Compound, Case, Theory, Remark, Result
amorphous In-Ga-O with In:Ga = 1:2, "O atom (of a hydroxyl; neighbours Ga at 1.92 Å (which has 5 O), Ga at 2.04 Å (5 O); H at 0.973 Å; 0.97 Å from the defect) at interstitial H (charge +1; as a hydroxyl; nearest metals Ga at 2.4 Å, Ga at 2.4 Å, Ga at 2.7 Å, Ga at 2.8 Å and Ga at 3.0 Å)", r2SCAN with half a core hole, such values missed their lab check; a learned potential made the glass; includes a lasting rearrangement of the glass, "ΔE_onset (O K-edge XAS, relative to the same atom without the defect) 1.77 eV; change in oxygen K-edge X-ray absorption centroid energy from that of the same atom without the defect 1.29 eV"
reaction MoO2(acac)2(g) + 3 Si2H6(g) → Mo(s) + 2 CH2CCHCCH(g) + 6 SiO(g) + 12 H2(g), acac: acetylacetonate, CCSD(T) with measured sublimation enthalpies, -, reaction enthalpy at 298 K 13.63 eV